First-principles data

formula  symmetry  system  functional  average DOS within approximately ±0.4 eV of the Fermi level [states/eV per atom]
TaMo7N8  Cm  P substituting for N (site 5 of 6), 1 in 16  DFT-PBEsol  0.445